Simulation summary

Al(C2H5)(CH3O) adsorbate on Al3Ta(110), Al-terminated by rev-vdW-DF2 → d_min(Al–Ta), adsorbate Al to surface Ta 2.70 Å, minimum Al-Al bond length between adsorbate and surface 2.83 Å, d_min(O–Al), adsorbate O to surface Al 1.90 Å, Al-C bond length of the adsorbed species 1.98 Å, C-C bond length of the adsorbed species 1.54 Å, Al-O bond length of the adsorbed species 1.87 Å